First-principles data

Formula, Symmetry, Case, Method, Remark, Result
Cu3MgCd2P4, P-42m, -, PBEsol, -, volume 18 Å³/atom
monoclinic ordered MgSe0.75Te0.25, "Cm, no. 8", -, LDA, doubtful, hole mass (harmonic mean over directions) 0.544 m_e
orthorhombic Al3As2P, "Cmc21, no. 36", -, PBE, -, density 3.199 g/cm³; mean distance to the nearest neighbour 2.419 Å; lattice constant a 11.98 Å; lattice constant b 6.916 Å; lattice constant c 6.559 Å; mean distance from P to its 4 nearest neighbours 2.394 Å
trigonal SnSTe, "P3m1, no. 156", "two-dimensional crystal, 1 ML", r²SCAN+D3(BJ), doubtful, work function 5.7 eV
trigonal Ga2CO, "P3m1, no. 156", -, PBEsol, -, density of states within about 0.2 eV of the Fermi level 0.124 states/eV per atom; shear modulus (Hill average) 60.62 GPa; Young's modulus (Hill average) 159.3 GPa; elastic constant C11 240.1 GPa; elastic constant C12 140.2 GPa; elastic constant C13 79.86 GPa
trigonal InAuSb2, "P3m1, no. 156", "(11-20) slab, 8.6 Å slab", PBE, doubtful, density of states within about 0.2 eV of the Fermi level 0.102 states/eV per atom
monoclinic Zr3TaTe8, "P2/m, no. 10", "two-dimensional crystal, 1 ML", PET-OMat-S (machine-learned potential), doubtful: it includes the strain energy of another functional's geometry, formation energy -0.7 eV/atom
monoclinic ordered PbSe0.4Te0.6, "C2/m, no. 12", "(010) slab, 12.6 Å slab", r2SCAN, -, ionization potential 4.6 eV